DFT results

With HSE06+D3, we obtain for Si2AsP in P-6m2, #187 (temperature: 300) a lattice part of the thermal conductivity parallel to c at room temperature (Boltzmann transport theory, HSE06 hybrid DFT) of 2.88 W/(m·K).